Computed values

Compound & Space group & Theory & Result \\
\hline
Pr2Sn2O7 & Fd-3m & r2SCAN meta-GGA & mean Bader basin volume V$_{Bader}$ of Pr 16.9 Å^3; mean Bader basin volume V$_{Bader}$ of Sn 10.2 Å^3; mean Bader basin volume V$_{Bader}$ of O 14.0 Å^3 \\
Pd2CuAu4 & C2/m & r2SCAN meta-GGA & mean Bader basin volume V$_{Bader}$ of Pd 15.2 Å^3; mean Bader basin volume V$_{Bader}$ of Cu 11.4 Å^3; mean Bader basin volume V$_{Bader}$ of Au 17.4 Å^3 \\
Ag$_{2}$Cr$_{2}$AsS$_{6}$ & C2/m & r2SCAN meta-GGA & mean Bader basin volume V$_{Bader}$ of Ag 24.9 Å^3; mean Bader basin volume V$_{Bader}$ of Cr 9.5 Å^3; mean Bader basin volume V$_{Bader}$ of As 13.2 Å^3; mean Bader basin volume V$_{Bader}$ of S 23.9 Å^3 \\
orthorhombic AuPd14Te & Amm2 & r2SCAN meta-GGA & mean Bader basin volume V$_{Bader}$ of Pd 15.3 Å^3; mean Bader basin volume V$_{Bader}$ of Au 17.0 Å^3; mean Bader basin volume V$_{Bader}$ of Te 17.5 Å^3 \\
Ca$_{2}$Ni$_{3}$SnGe & Pmma & r2SCAN meta-GGA & mean Bader basin volume V$_{Bader}$ of Ca 14.7 Å^3; mean Bader basin volume V$_{Bader}$ of Ni 16.2 Å^3; mean Bader basin volume V$_{Bader}$ of Sn 27.0 Å^3; mean Bader basin volume V$_{Bader}$ of Ge 28.7 Å^3 \\
Nb$_{3}$WCr$_{8}$ & P3m1 & r2SCAN meta-GGA & mean Bader basin volume V$_{Bader}$ of Nb 14.5 Å^3; mean Bader basin volume V$_{Bader}$ of W 18.6 Å^3; mean Bader basin volume V$_{Bader}$ of Cr 12.7 Å^3 \\
Au$_{2}$Sb$_{3}$Xe$_{2}$F$_{19}$ & P$\bar{1}$ & r2SCAN+rVV10 & mean Bader basin volume V$_{Bader}$ of Au 19.2 Å^3; mean Bader basin volume V$_{Bader}$ of Sb 8.2 Å^3; mean Bader basin volume V$_{Bader}$ of Xe 39.5 Å^3; mean Bader basin volume V$_{Bader}$ of F 15.4 Å^3 \\
Cu$_{7}$Mn$_{11}$O$_{24}$ & C2/m & r2SCAN+U & mean Bader basin volume V$_{Bader}$ of Cu 11.9 Å^3; mean Bader basin volume V$_{Bader}$ of Mn 7.3 Å^3; mean Bader basin volume V$_{Bader}$ of O 11.4 Å^3 \\
Li5GaS4 & P21/m & r2SCAN meta-GGA & mean Bader basin volume V$_{Bader}$ of Li 3.7 Å^3; mean Bader basin volume V$_{Bader}$ of Ga 12.1 Å^3; mean Bader basin volume V$_{Bader}$ of S 34.3 Å^3 \\
SrPdAs2 & Cmcm & r2SCAN meta-GGA & mean Bader basin volume V$_{Bader}$ of Sr 19.1 Å^3; mean Bader basin volume V$_{Bader}$ of Pd 20.1 Å^3; mean Bader basin volume V$_{Bader}$ of As 24.7 Å^3 \\
YPd$_{2}$Cu$_{2}$Ag & Imm2 & r2SCAN meta-GGA & mean Bader basin volume V$_{Bader}$ of Y 14.3 Å^3; mean Bader basin volume V$_{Bader}$ of Pd 18.2 Å^3; mean Bader basin volume V$_{Bader}$ of Cu 13.5 Å^3; mean Bader basin volume V$_{Bader}$ of Ag 19.1 Å^3 \\
Tl4AtCl3 & Cmmm & r2SCAN+rVV10 & mean Bader basin volume V$_{Bader}$ of Tl 32.7 Å^3; mean Bader basin volume V$_{Bader}$ of At 50.3 Å^3; mean Bader basin volume V$_{Bader}$ of Cl 33.3 Å^3 \\
CsSrAsS4 & P21/m & r2SCAN+rVV10 & mean Bader basin volume V$_{Bader}$ of Cs 38.4 Å^3; mean Bader basin volume V$_{Bader}$ of Sr 19.0 Å^3; mean Bader basin volume V$_{Bader}$ of As 13.8 Å^3; mean Bader basin volume V$_{Bader}$ of S 33.3 Å^3 \\
Ba$_{2}$Pt$_{4}$ZnGa$_{3}$ & P$\bar{4}$m2 & r2SCAN meta-GGA & mean Bader basin volume V$_{Bader}$ of Ba 23.9 Å^3; mean Bader basin volume V$_{Bader}$ of Pt 25.5 Å^3; mean Bader basin volume V$_{Bader}$ of Zn 14.5 Å^3; mean Bader basin volume V$_{Bader}$ of Ga 15.0 Å^3 \\
AgHBr & Fmmm & r2SCAN+rVV10 & mean Bader basin volume V$_{Bader}$ of Ag 20.6 Å^3; mean Bader basin volume V$_{Bader}$ of H 9.8 Å^3; mean Bader basin volume V$_{Bader}$ of Br 33.9 Å^3 \\
tetragonal Fe2NdSi2 & I4/mmm & r2SCAN meta-GGA & mean Bader basin volume V$_{Bader}$ of Nd 18.4 Å^3; mean Bader basin volume V$_{Bader}$ of Fe 13.6 Å^3; mean Bader basin volume V$_{Bader}$ of Si 18.4 Å^3 \\